1. LuTaS2Se2, nanosheet, in-plane strain: -0.5%, biaxial: WC electronic DOS in a window of about ±0.2 eV centered on the Fermi energy 0.144 states/eV per atom
2. PtPd2NiSi4 in Pm: r2SCAN+rVV10 electronic DOS in a window of about ±0.2 eV centered on the Fermi energy 0.271 states/eV per atom
3. MoFe2B4 in Immm, -1.5% uniaxial strain along [001]: LAK (remark: doubtful: the cells may be in different spin or electronic states, so their differences needn't come from the stated change) electronic DOS in a window of about ±0.2 eV centered on the Fermi energy 0.413 states/eV per atom, spin polarization P close to the Fermi level -16.69 %, largest atomic spin magnetic moment 1.603 μ_B
4. PdBi in P6_3/mmc: r²SCAN electronic DOS in a window of about ±0.2 eV centered on the Fermi energy 0.430 states/eV per atom, mean Fermi speed 9.116 10⁵ m/s
5. HfTi2N2O in I4mm: GGA-PBEsol electronic DOS in a window of about ±0.2 eV centered on the Fermi energy 0.464 states/eV per atom, Voigt–Reuss–Hill shear modulus 132.8 GPa, Young's modulus (Voigt–Reuss–Hill average) 340.4 GPa, single-crystal elastic constant C11 458.3 GPa, single-crystal elastic constant C12 236.7 GPa, single-crystal elastic constant C13 117.7 GPa
6. rock-salt scandium antimonide in Fm-3m, -2% [001] uniaxial strain: GGA-PBE electronic DOS in a window of about ±0.2 eV centered on the Fermi energy 0.181 states/eV per atom, mean Fermi speed 7.120 10⁵ m/s
7. Ru2NiAgAl4 in R-3m: PW91 electronic DOS in a window of about ±0.2 eV centered on the Fermi energy 0.519 states/eV per atom
8. L12 yttrium trialuminide in Pm-3m: r²SCAN electronic DOS in a window of about ±0.2 eV centered on the Fermi energy 0.286 states/eV per atom, Voigt–Reuss–Hill shear modulus 68.90 GPa, Young's modulus (Voigt–Reuss–Hill average) 161.2 GPa, single-crystal elastic constant C11 171.1 GPa, single-crystal elastic constant C12 36.65 GPa, single-crystal elastic constant C44 70.04 GPa
9. La2FeTiS6 in Fm-3m: WC (remark: doubtful) electronic DOS in a window of about ±0.2 eV centered on the Fermi energy 0.231 states/eV per atom
10. molybdenum: WC electronic DOS in a window of about ±0.2 eV centered on the Fermi energy 0.631 states/eV per atom, mean Fermi speed 7.805 10⁵ m/s, Voigt–Reuss–Hill shear modulus 123.5 GPa, Young's modulus (Voigt–Reuss–Hill average) 322.1 GPa, single-crystal elastic constant C11 482.0 GPa, single-crystal elastic constant C12 171.5 GPa [measured: shear modulus = 123 GPa (bcc), Young's modulus = 331 GPa (298 K), C11 = 460 GPa (bcc, single crystal, 298 K), C12 = 176 GPa (bcc)]
11. LaAg2Al3 in P6/mmm: GGA-PBE electronic DOS in a window of about ±0.2 eV centered on the Fermi energy 0.299 states/eV per atom, Voigt–Reuss–Hill shear modulus 50.16 GPa, Young's modulus (Voigt–Reuss–Hill average) 125.0 GPa, single-crystal elastic constant C11 141.1 GPa, single-crystal elastic constant C12 48.06 GPa, single-crystal elastic constant C13 49.79 GPa
12. W2MoGe3Si3 in Cm, +1.5% uniaxial strain along [001]: GGA-PBE electronic DOS in a window of about ±0.2 eV centered on the Fermi energy 0.154 states/eV per atom, ΔE vs. the undeformed cell 3.877 meV/atom, uniaxial stress (+ tensile, − compressive) 5.485 GPa
13. L11 CuPt in R-3m, on the lattice of NiPt: GGA-PBEsol electronic DOS in a window of about ±0.2 eV centered on the Fermi energy 0.409 states/eV per atom, mean Fermi speed 7.538 10⁵ m/s
14. IrAg in Cmmm: r2SCAN+rVV10 electronic DOS in a window of about ±0.2 eV centered on the Fermi energy 1.053 states/eV per atom, mean Fermi speed 3.817 10⁵ m/s
15. PdNiB2 in Pmn2_1: AM05 electronic DOS in a window of about ±0.2 eV centered on the Fermi energy 0.379 states/eV per atom
16. MoVP2F2 in P-6m2: LAK electronic DOS in a window of about ±0.2 eV centered on the Fermi energy 0.689 states/eV per atom, spin polarization P close to the Fermi level 44.58 %, largest atomic spin magnetic moment 0.467 μ_B
17. Th2Zn in I4/mcm: LDA (remark: doubtful) electronic DOS in a window of about ±0.2 eV centered on the Fermi energy 1.175 states/eV per atom
18. Ti4Al2CN in P-3m1: GGA-PBEsol electronic DOS in a window of about ±0.2 eV centered on the Fermi energy 0.450 states/eV per atom
19. platinum: GGA-PBEsol electronic DOS in a window of about ±0.2 eV centered on the Fermi energy 1.798 states/eV per atom, mean Fermi speed 4.246 10⁵ m/s, Voigt–Reuss–Hill shear modulus 65.55 GPa, Young's modulus (Voigt–Reuss–Hill average) 182.6 GPa, single-crystal elastic constant C11 350.9 GPa, single-crystal elastic constant C12 251.2 GPa [measured: shear modulus = 60.9 GPa (fcc), Young's modulus = 171 GPa (fcc, 293 K, static), C11 = 346.7 GPa (fcc, 298 K), C12 = 250.7 GPa (single crystal, 300 K)]
20. Ta3NbC4 in C2/m, +1.6% uniaxial strain along [010]: LDA electronic DOS in a window of about ±0.2 eV centered on the Fermi energy 0.345 states/eV per atom
21. TiMo3N4 in P2/m, (001) plane strained biaxially by +1.6%, remaining dimensions unchanged: optB88-vdW electronic DOS in a window of about ±0.2 eV centered on the Fermi energy 0.454 states/eV per atom
22. gadolinium hexaboride in Pm-3m, at 2.5 GPa: SCAN (remark: doubtful) electronic DOS in a window of about ±0.2 eV centered on the Fermi energy 0.149 states/eV per atom, spin polarization P close to the Fermi level -25.87 %
23. GaAlCO in P3m1, at 15 GPa: MS2 (remark: doubtful: the average over energy may be far from the value at the Fermi level itself, and can even change the other way) electronic DOS in a window of about ±0.2 eV centered on the Fermi energy 0.080 states/eV per atom
24. AgGaOTe in R3m: r²SCAN electronic DOS in a window of about ±0.2 eV centered on the Fermi energy 0.293 states/eV per atom
25. Sn3Ge2C in P3m1, (0001)-plane biaxial strain: -2.4%: PBEsol+SOC electronic DOS in a window of about ±0.2 eV centered on the Fermi energy 0.296 states/eV per atom
26. ZrNbN2 in P4/mmm, +2% strain along [001], no Poisson relaxation: LAK electronic DOS in a window of about ±0.2 eV centered on the Fermi energy 0.427 states/eV per atom
27. TaW2N3 in P-6m2, (0001) plane strained biaxially by +2%, remaining dimensions unchanged: GGA-PBE electronic DOS in a window of about ±0.2 eV centered on the Fermi energy 0.450 states/eV per atom, ΔE vs. the undeformed cell 19.31 meV/atom, mean in-plane normal stress in the tension-positive convention 14.64 GPa
28. AgCuAl2 in Pmm2: r²SCAN electronic DOS in a window of about ±0.2 eV centered on the Fermi energy 0.222 states/eV per atom, mean Fermi speed 8.740 10⁵ m/s
29. TaNbCN in P3m1, (0001) plane strained biaxially by +1%, remaining dimensions unchanged: GGA-PBE electronic DOS in a window of about ±0.2 eV centered on the Fermi energy 0.430 states/eV per atom, mean Fermi speed 4.455 10⁵ m/s, ΔE vs. the undeformed cell 4.930 meV/atom, mean in-plane normal stress in the tension-positive convention 7.279 GPa
30. anti-NiAs-type niobium mononitride, +3% strain along [0001], no Poisson relaxation: GGA-PBE electronic DOS in a window of about ±0.2 eV centered on the Fermi energy 0.196 states/eV per atom, mean Fermi speed 4.131 10⁵ m/s, ΔE vs. the undeformed cell 17.65 meV/atom, uniaxial stress (+ tensile, − compressive) 17.17 GPa
31. CdFeO2 in P4/mmm: LDA (VWN) electronic DOS in a window of about ±0.2 eV centered on the Fermi energy 0.558 states/eV per atom, mean Fermi speed 3.337 10⁵ m/s, spin polarization P close to the Fermi level -63.70 %, largest atomic spin magnetic moment 2.780 μ_B
32. Ta2VMn in P2/m: GGA-PBE electronic DOS in a window of about ±0.2 eV centered on the Fermi energy 0.999 states/eV per atom, mean Fermi speed 3.707 10⁵ m/s, Voigt–Reuss–Hill shear modulus 74.23 GPa, Young's modulus (Voigt–Reuss–Hill average) 198.3 GPa, VRH Poisson's ratio 0.336, longitudinal sound velocity v_l (polycrystalline) 4.863 km s⁻¹